Calculated properties

LDA gives ScCu4Cd (F-43m, No. 216) (in the unit cell of ScCu4In) an electronic DOS in a window of about ±0.2 eV centered on the Fermi energy of 0.499 states/eV per atom. r²SCAN-L gives Pd2Ga3 (P-3m1, No. 164) (in the unit cell of Pd2Al3) an electronic DOS in a window of about ±0.2 eV centered on the Fermi energy of 0.290 states/eV per atom. PBEsol predicts that InNiF6 (R-3, No. 148) (+3% [0001] uniaxial strain, lateral dimensions fixed) (remark: doubtful) has an E_strain of 3.170 meV/atom and a tension-positive uniaxial stress of 2.755 GPa. HSE06 gives LaGaZn (C2/m, No. 12) a heat of formation of -0.6 eV atom⁻¹.